compound; case; method; remark; result
clean Cu2O(111); "surface Cu atom (bonded to 2 O; 0.6 Å below the adsorbate-free surface's top heavy atom) beside reacted 1,3-dimethylimidazol-2-ylidene (turned into C5H8N2O (with O from the slab, with no bond to the surface)), adsorption density 0.81 nm⁻²"; PBEsol ΔSCF on r²SCAN+rVV10 geometries; "its lab check passed, but had no case like this; another termination may be more stable; the surface is metastable, as it has a lower form; includes a rearrangement of the slab; other products may be lower; less sure for a transition metal in a compound"; binding energy offset of the copper 2p3/2 photoemission peak from the substrate's own peak 0.17 eV
α-cristobalite SiO2(101) with 4.9 Q³ silanols/nm²; "Cu atom (in C5H7CuO2; bonded to 2 O, and to O of the surface) of the adsorbed product of the step O-H* + Cu(acac)2 → O-Cu(acac)* + Hacac, adsorption density 0.61 nm⁻²"; HSE06 ΔSCF on r²SCAN+rVV10 geometries; "not checked against measurements; the product may have lower forms; less sure, as electrons probably drifted into a level that the hole pulls down; about the mean of a spin-split line; less sure for a transition metal in a compound"; core-level Cu 2p3/2 binding-energy shift (relative to Cu bonded to 2 O and 2 C in gaseous Cu(hfac)(vtms)) 0.38 eV
silicon (100) surface in the 2×1 reconstruction with one hydrogen atom bonded to each dimer atom; "Cu atom (in C5HCuF6O2; bonded to 2 O, and to 3 Si of the surface) of the adsorbed product of the step Si-H* + Cu(hfac)2 → Si-Cu(hfac)* + Hhfac, adsorption density 0.85 nm⁻²"; PBEsol ΔSCF on r²SCAN+rVV10 geometries; "not checked against measurements; the product may have lower forms; less sure for a transition metal in a compound"; core-level Cu 2p3/2 binding-energy shift (relative to Cu bonded to 2 O and 2 C in gaseous Cu(hfac)(vtms)) -2.15 eV